{"formula": "Si(111) surface covered with adsorbed hydrogen", "case": "reaction GeH4(g) + H* → GeH3* + H2(g) (exchange with a surface group; the molecule's Ge atom gives one of its own H atoms to the leaving group, and takes the surface's) at a surface Si atom, 1.15 nm² cell", "xc": "ωB97M-V//r2SCAN+rVV10", "remark": "not checked against measurements; the saddle covers only part of the step", "activation energy from the adsorbed state [eV]": 2.26, "TS energy vs. separated reactants [eV]": 2.08, "Ea,rev (from adsorbed products) [eV]": 2.41, "overall barrier height, largest energy difference between any state and a later, higher one, counting desorption [eV]": 2.26}
{"formula": "amorphous SiO2 with 4.1 OH per nm²", "case": "reaction OH* + MeSO3H → O3SMe* + H2O (MeSO3H = methanesulfonic acid), 1.45 nm² cell", "xc": "optB88-vdW//r2SCAN+rVV10", "remark": "r2SCAN+rVV10 missed its lab check on barriers; one patch of a glass that a learned potential made; the slab has a lower form", "activation barrier from the adsorbed state [eV]": 0.77, "apparent activation energy relative to the separated reactants [eV]": -0.58}